First-principles data

formula; system; theory; remark; Fermi-level-independent charge state within the band gap of Si [e]
O vacancy with added 2 F near the interface of HfO2/SiO2 on Si(001); located 0.1 Å into the amorphous SiO2 film from interface 1, the upper (001) silicon surface; HSE06 hybrid DFT; "one site in one model; shallow levels aren't counted"; 0.00
regular Si atom (as a self-trapping site) near the interface of SiO2 on Si(110); 4-coordinated site (all O) in amorphous SiO2, 4.0 Å away from interface 2; TASK; "one site in one model; shallow levels aren't counted"; 0.00